β-hafnium molybdate, -2% biaxial strain parallel to (001); DFT-PBEsol; lowest zone-center optical phonon frequency (negative if imaginary): 59.18 1/cm
HgAlSBr (P3m1); r2SCAN+D3(BJ); lowest zone-center optical phonon frequency (negative if imaginary): 21.37 1/cm
BaInCu2 (R3m); SevenNet-l3i5 (machine-learned potential); lowest zone-center optical phonon frequency (negative if imaginary): 56.16 1/cm
Ca-La-Lu compound Ca₂LaLu (P4mm); PET-OMat-S (machine-learned potential); lowest zone-center optical phonon frequency (negative if imaginary): 76.51 1/cm
SnMgAsP (I2₁2₁2₁), same cell size and shape as MgGeAsP; DFT-r2SCAN; lowest zone-center optical phonon frequency (negative if imaginary): 56.07 1/cm; average ε∞: 8.439; long-wavelength refractive index n∞ averaged over polarisation directions: 2.905
Si₃C (P-3m1), +2% axial strain in the [11-20] direction; CHGNet 0.3.0 (machine-learned potential) (remark: doubtful: it relaxed to a cell whose proportions differ from the given one's by over 8%); lowest zone-center optical phonon frequency (negative if imaginary): 41.83 1/cm
Lu-Ru-Ni compound Lu₂RuNi₃ (R-3m), -2.4% biaxial strain parallel to (10-10); DFT-PBEsol; lowest zone-center optical phonon frequency (negative if imaginary): 107.1 1/cm
ordered Ba₀.₅Ca₀.₅CuZn (P-3m1); DFT-HSE06; lowest zone-center optical phonon frequency (negative if imaginary): 56.84 1/cm
B4PAsSb2 (Amm2), -1.5% biaxial strain in the (010) plane; DFT-r2SCAN; lowest zone-center optical phonon frequency (negative if imaginary): 101.7 1/cm; mean phonon thermal conductivity κph at a temperature of 300 K: 182.1 W m⁻¹ K⁻¹; average lattice thermal conductivity of the isotopically pure crystal at 300 K: 220.5 W m⁻¹ K⁻¹
Cu₂ZnCl₄ (copper zinc chloride) (P-42m); DFT-r2SCAN; lowest zone-center optical phonon frequency (negative if imaginary): 45.47 1/cm
Heusler HfPd2Sn (Fm-3m); DFT-PBEsol; lowest zone-center optical phonon frequency (negative if imaginary): 91.95 1/cm
ordered In₀.₅Al₀.₅Sb (P-4m2), +0.8% biaxial strain parallel to (001); DFT-r2SCAN; lowest zone-center optical phonon frequency (negative if imaginary): 40.16 1/cm
CdSn₂I₆ (cadmium tin iodide) (C2/m), +0.5% axial strain in the [100] direction; rVV10; lowest zone-center optical phonon frequency (negative if imaginary): 18.94 1/cm
BeCd₂O₃ (beryllium cadmium oxide) (Imm2); DFT-r2SCAN; lowest zone-center optical phonon frequency (negative if imaginary): 66.30 1/cm
SbSeCl (C2/m), +3% biaxial (100) strain at constant perpendicular cell length; HSE06+D3; lowest zone-center optical phonon frequency (negative if imaginary): -74.81 1/cm
PdCo8 (I4/mmm), +3% biaxial strain in the (001) plane, other dimensions held; MEAM (force field); lowest zone-center optical phonon frequency (negative if imaginary): 139.1 1/cm